Computed values

| compound | case | method | shortest Zr–O bond length [Å] | longest Zr-O bond distance [Å] | Zr(surface)-O(adsorbate) bond distance [Å] |
|---|---|---|---|---|---|
| clean m-ZrO2(-111) | surface Zr atom (bonded to 6 O, and to O of the adsorbate; 1.4 Å below the adsorbate-free surface's top heavy atom; one of 2 alike) beside intact adsorbed O3, surface concentration Γ = 0.75 nm⁻² | r2SCAN+rVV10 | 2.02 | 2.33 | 2.25 |